DFT results

formula  symmetry  theory  Nb–neighbour distance averaged over the 14 closest atoms [angstrom]
TiNb3Mo2Al4  P1  r2SCAN meta-GGA  2.953